Computed values

Q: What does r2SCAN give for tetragonal Y<sub>5</sub>Rh<sub>2</sub>Au (space group I4/mcm)?
A: The bulk elastic modulus is 74 GPa.

Task: estimate the r2SCAN result for hexagonal CaGa<sub>2</sub>P<sub>2</sub> (space group P6<sub>3</sub>/mmc).
Answer: electron density-of-states effective mass 1.5 m₀, effective density of states at the conduction band edge at 300 K 4.5e+19 cm^-3, energy of the next conduction band above the lowest one 0.00 eV, hole effective mass m<sub>h</sub>* 0.20 m₀, DOS effective mass m*<sub>DOS</sub> (holes) 0.23 m₀ and effective valence band density of states (300 K) 2.8e+18 cm^-3

Task: estimate the r2SCAN result for tetragonal CoRhPt<sub>2</sub> (space group P4mm).
Answer: imaginary dielectric function ε<sub>2</sub> (interband only) at 0.5 eV 109, imaginary dielectric function ε<sub>2</sub> (interband only) at 0.75 eV 75, imaginary dielectric function ε<sub>2</sub> (interband only) at 1 eV 59, imaginary dielectric function ε<sub>2</sub> (interband only) at 1.25 eV 49, imaginary dielectric function ε<sub>2</sub> (interband only) at 1.5 eV 41 and imaginary dielectric function ε<sub>2</sub> (interband only) at 2 eV 24

Task: estimate the r2SCAN result for monoclinic K<sub>2</sub>TlLaF<sub>8</sub> (space group P2/m).
Answer: hole effective mass along a 3.1 m₀ and hole effective mass along the b axis 5.1 m₀